Simulation summary

When a Cl-on-O substitution (Cl_{O}) in Ba5SrO6 (space group C2/m) (Wyckoff 8j, (x, y, z) = (0.24, 0.34, 0.74), defect E_f minimized over growth conditions) is calculated with r2SCAN with HSE06 band edges (remark: further charges may be stable), the formation energy with Fermi level in mid gap is -0.60 eV.
We ran r2SCAN with HSE06 band edges on Mn on Ge's site in GeSiS4 (space group I-4) (in the growth that favours it most) and found that its formation energy with Fermi level in mid gap is 1.24 eV.